1. zinc tin nitride [R3m, no. 160], (11-20) face, thickness t = 3.4 Å: DFT-PBE avg. NN distance rNN 1.945 Å, z_max − z_min of the slab's atomic positions 1.884 Å, shortest interatomic contact 1.922 Å
2. Co [Fm-3m], (111) surface, 16.1 Å film: DFT-PBEsol avg. NN distance rNN 2.414 Å, z_max − z_min of the slab's atomic positions 13.92 Å, shortest interatomic contact 2.397 Å
3. ordered PtGe0.5Si0.5 [P21/m, no. 11], (010) face, thickness t = 5.5 Å: DFT-PBE avg. NN distance rNN 2.430 Å, z_max − z_min of the slab's atomic positions 3.834 Å, shortest interatomic contact 2.384 Å
4. MgCdZn2O4 [P3m1], (11-20) surface, 4.9 Å film: DFT (LDA) avg. NN distance rNN 1.911 Å, z_max − z_min of the slab's atomic positions 3.659 Å, shortest interatomic contact 1.834 Å
5. PbBrI [P3m1, no. 156], 2D form, 3 monolayers: rev-vdW-DF2 avg. NN distance rNN 3.123 Å, vertical height h between the lowest and highest atoms 16.98 Å, average spacing between neighboring layers 6.694 Å
6. MgZnSe2 [P3m1], (11-20) surface, 8.2 Å film: DFT-PBEsol avg. NN distance rNN 2.434 Å, z_max − z_min of the slab's atomic positions 6.696 Å, shortest interatomic contact 2.366 Å
7. TiRuHfN3 [Imm2, no. 44], (010) face, thickness t = 6.2 Å: DFT-PBEsol avg. NN distance rNN 2.025 Å, z_max − z_min of the slab's atomic positions 4.462 Å, shortest interatomic contact 1.937 Å
8. low quartz (silicon dioxide), (0001) face, thickness t = 10.9 Å: DFT-PBEsol avg. NN distance rNN 1.598 Å, z_max − z_min of the slab's atomic positions 9.998 Å, shortest interatomic contact 1.520 Å
9. TaSiC2 [P63mc, no. 186], (11-20) face, thickness t = 8.1 Å: DFT-PBE avg. NN distance rNN 1.921 Å, z_max − z_min of the slab's atomic positions 6.691 Å, shortest interatomic contact 1.814 Å
10. HfBa2O4 [I4/mmm, no. 139], (001) face, thickness t = 20.4 Å: DFT-PBE avg. NN distance rNN 2.272 Å, z_max − z_min of the slab's atomic positions 17.68 Å, shortest interatomic contact 2.065 Å
11. ordered Ga0.5Al0.5P [R3m, no. 160], (11-20) face, thickness t = 3.9 Å: DFT-PBE avg. NN distance rNN 2.302 Å, z_max − z_min of the slab's atomic positions 2.334 Å, shortest interatomic contact 2.301 Å
12. rutile iridium dioxide, (100) face, thickness t = 4.5 Å: DFT-PBEsol avg. NN distance rNN 1.945 Å, z_max − z_min of the slab's atomic positions 4.035 Å, shortest interatomic contact 1.943 Å
13. hcp iridium [P63/mmc, no. 194], (10-10) face, thickness t = 14.1 Å: DFT-r2SCAN avg. NN distance rNN 2.678 Å, z_max − z_min of the slab's atomic positions 12.34 Å, shortest interatomic contact 2.634 Å
14. rock-salt KCl [Fm-3m], (110) surface, 11.3 Å film: DFT-PBE avg. NN distance rNN 3.110 Å, z_max − z_min of the slab's atomic positions 8.936 Å, shortest interatomic contact 3.077 Å
15. GeSi2C2Sn [P3m1, no. 156], (11-20) face, thickness t = 5.2 Å: DFT (LDA) avg. NN distance rNN 1.953 Å, z_max − z_min of the slab's atomic positions 4.797 Å, shortest interatomic contact 1.628 Å
16. matlockite (PbFCl), (100) face, thickness t = 6.1 Å: DFT-PBEsol avg. NN distance rNN 2.573 Å, z_max − z_min of the slab's atomic positions 4.320 Å, shortest interatomic contact 2.310 Å
17. wurtzite gallium(III) nitride [P63mc, no. 186], (10-10) face, thickness t = 8.4 Å: DFT-PBE avg. NN distance rNN 1.893 Å, z_max − z_min of the slab's atomic positions 6.479 Å, shortest interatomic contact 1.830 Å
18. anti-ThCr2Si2-type BiCe2O2 [I4/mmm, no. 139], (101) face, thickness t = 7.7 Å: DFT-PBE avg. NN distance rNN 2.459 Å, z_max − z_min of the slab's atomic positions 5.989 Å, shortest interatomic contact 2.197 Å
19. CdAgLi2, (100)-oriented film, ~11 Å thick ({110} of the parent cubic lattice), outermost Ag replaced by Mg: DFT-PBEsol avg. NN distance rNN 2.723 Å, vertical height h between the lowest and highest atoms 9.783 Å, nearest-neighbor distance between a substituted site and the rest of the film 2.790 Å
20. Co2CaP2 [I4/mmm, no. 139], (100) face, thickness t = 5.8 Å: DFT-PBE avg. NN distance rNN 2.307 Å, z_max − z_min of the slab's atomic positions 4.519 Å, shortest interatomic contact 2.099 Å
21. diiron silicide [I4/mmm, no. 139], (001) face, thickness t = 8.8 Å: DFT-PBEsol avg. NN distance rNN 2.363 Å, z_max − z_min of the slab's atomic positions 7.318 Å, shortest interatomic contact 2.347 Å
22. GeSi2N4 [P21/m], (010) surface, 7.4 Å film: DFT-PBEsol avg. NN distance rNN 1.708 Å, z_max − z_min of the slab's atomic positions 6.515 Å, shortest interatomic contact 1.610 Å
23. HfTiN [Cmmm], (100) surface, 13.9 Å film: DFT-PBEsol avg. NN distance rNN 2.109 Å, z_max − z_min of the slab's atomic positions 12.93 Å, shortest interatomic contact 1.998 Å
24. NiCoSi2 [Pmm2, no. 25], (110) face, thickness t = 8.7 Å: DFT-PBE avg. NN distance rNN 2.310 Å, z_max − z_min of the slab's atomic positions 6.707 Å, shortest interatomic contact 2.245 Å